Computed values

MoZr2TiN2 [Amm2] / PET-OMat-S (machine-learned potential) / bulk modulus B_0 198 GPa
AlIn₅As₄Sb₂ [P3m1, trigonal] / PET-OMAD-S (machine-learned potential) / bulk modulus B_0 50 GPa
TiFeCoAl [F-43m] / r2SCAN / bulk modulus B_0 207 GPa
Ir₄AgNi₂ [Imm2, orthorhombic] / PET-OMat-S (machine-learned potential) / bulk modulus B_0 220 GPa